Calculated properties

Compound & Case & Theory & Remark & Result \\
\hline
OH-terminated α-cristobalite SiO₂(101) bearing 4.9 single Si–OH groups per square nanometer & C atom (in C12H31GaN3; bonded to 2 H, N and C; C-N 1.49 Å, C-C 1.51 Å; one of 2 alike) of reacted Ga(NEt2)3 (turned into C12H31GaN3 (with H from the slab, on O)), surface coverage 0.61 nm⁻² & r²SCAN+rVV10 & other products may be lower & bond length C-H 1.09 Å; height above the adsorbate-free surface's top heavy atom 2.5 Å \\
unpassivated germanium (100) in the p(2×2) tilted-dimer structure & C atom (in C6H14N; bonded to H, N and 2 C; one of 2 alike) of the adsorbed product of the step SiH3(NiPr2) → SiH3* + NiPr2*, surface coverage 0.78 nm⁻² & r²SCAN+rVV10 & the product may have lower forms & bond length C-H 1.09 Å; bond length C-N 1.47 Å; bond length C-C 1.53 Å; height above the adsorbate-free surface's top heavy atom 1.9 Å \\